Computed values

freestanding (001)-oriented antipolar Pbca Hf0.5Zr0.5O2 thin film with a thickness of 6 cation layers, 10.0 × 5.2 × 5.1 Å indexing cell, Hf,Zr alternating planes, bare, 2 La_Hf with 1 V_O per 53 Å² cell, surface-cation-layer dopants by r2SCAN on r2SCAN+rVV10 geometries (remark: the same calculation in r2SCAN+rVV10 missed its lab check; the doped film is only metastable with the dopants in the middle) → ΔE_seg referenced to the film's central layers (negative if exothermic) -1.348 eV per La
isolated TiO2(101) slab of 6 cation layers cleaved from bulk anatase (I41/amd), (2×1) surface supercell, unpassivated, 1 La_Ti + 1 F_O per 39 Å², dopants in the top cation layer by LDA on r2SCAN+rVV10 geometries (remark: the same calculation in r2SCAN+rVV10 missed its lab check) → ΔE_seg referenced to the film's central layers (negative if exothermic) -1.797 eV per La